The (1 1 0) surface of Rb2TiCl4F2 [C2/m, #12] was studied in band alignment (HSE06, as a correction to r2SCAN+rVV10), where its barrier height min(Φ_e, Φ_h) from InP at the HSE06 level equals 0.03 eV, its barrier height for electron injection from InP (HSE06) equals 0.03 eV and its valence-band discontinuity ΔE_v seen by holes from InP (HSE06 hybrid functional) equals 2.04 eV.